Calculated properties

Within r²SCAN+rVV10, a freestanding polar orthorhombic (Pmn2_1) HfO$_{2}$ (100) slab with 3 cation layers (indices defined for lattice constants 3.4, 5.1, 3.8 Å, nothing adsorbed) (remark: not checked against measurements; it may have no barrier to the lower form; only metastable) is found to have an average surface M–O_2c bond length of 2.01 Å, a mean QTAIM charge of surface O with 2 nearest-neighbour cations of -1.26 e, an average surface M–O_3c bond length of 2.22 Å and a mean QTAIM charge of surface O with 3 nearest-neighbour cations of -1.33 e.